(110)-oriented rock-salt indium nitride surface in Fm3̄m, 9.8 Å film / revPBE (remark: doubtful: it includes the strain energy of another functional's geometry) / surface energy 1.24 J/m2
thortveitite-type Mg2As2O7 in C2/m, (110) surface, 5.2 Å film / MACE-MPA-0 (machine-learned potential) / surface energy 0.56 J/m2